When As$_2$Mo (No. 12) is calculated with r²SCAN, the ΔE$_f$ is -0.3 eV per atom.
We ran HSE on CdCl$_3$K(0 0 1) (No. 62) (top layer Cl, then Cd, from the bulk band edges) and found that its ionization energy is 8.8 eV.
We ran r²SCAN on Sr6CaZr(BO3)6 (R-3) and found that its ΔE$_f$ is -3.1 eV per atom.
We ran HSE on Cu$_3$O$_{16}$P$_4$Sn(0 1 0) (No. 6) (top layer 2 O, then Cu$_2$P$_2$O$_4$, from the bulk band edges) and found that its ionization energy is 8.8 eV.
We ran r²SCAN on a neutral Sr vacancy in orthorhombic SrSnO3 (Pnma) (Sr-rich) and found that its ΔE$_f$ without atomic relaxation is 11.08 eV and its change in net magnetic moment is 1.8 Bohr magnetons.
When swedenborgite Be$_4$NaO$_7$Sb(11$\bar{2}$0) (top layer half a plane of Be$_2$O$_4$, then NaBe$_2$SbO$_3$, from the bulk band edges) is calculated with HSE, the E$_{vac}$ − E$_{CBM}$ is 2.9 eV.
When F$_6$GaRh(10$\bar{1}$1) (No. 148) (top layer half a plane of Ga, then F, from the bulk band edges) is calculated with HSE, the E$_{vac}$ − E$_{CBM}$ is 4.3 eV.
We ran r2SCAN with HSE06 band edges on Ba on Cs's site in NH4CsF2 (Pnma) (in equilibrium with the phases into which the crystal would decompose) and found that its formation energy in the +1 charge state with the Fermi level at the valence band maximum is -3.91 eV, its formation energy in the 0 charge state with the Fermi level at the valence band maximum is 3.69 eV and its formation energy in the -1 charge state with the Fermi level at the valence band maximum is 11.76 eV.